Simulation summary

Within LAK ΔSCF on r²SCAN geometries, a Ga atom (neighbours O at 1.86, 1.87, 1.99 and 2.04 Å; H at 1.67 Å; nearest metal Zn at 2.85 Å; 1.67 Å from the defect) at interstitial H (charge -1; as H on metal; nearest metals Ga at 1.7 Å, Zn at 1.7 Å, Ga at 2.4 Å, In at 2.9 Å and In at 2.9 Å) in amorphous In-Ga-Zn oxide (In:Ga:Zn = 3:2:1) (remark: not checked against measurements; a learned potential made the glass; usually not the lowest form at this charge; without the cell's charged background, about 0.2 eV higher per unit of positive charge) is found to have a core-level Ga 2p binding-energy shift (relative to its element's mean in the defect-free film) of -0.30 eV. the gas-phase protolysis Sn(CH3O)Cl + CH3OH → Sn(CH3O)2 + HCl was studied in r²SCAN-D4//ωB97X-D3(BJ), where its reaction enthalpy at 298 K equals 65.4 kJ/mol.